Computed values

Crystal  Case  Theory  Remark  Ea from the adsorbed reactant [eV]
the reaction acac* → CH3CCHC(CH3)O* + O* on Al/Ni-terminated NiAl(110)  acac: acetylacetonate  r2SCAN+rVV10//rev-vdW-DF2  the same calculation in rev-vdW-DF2 missed its lab check  0.52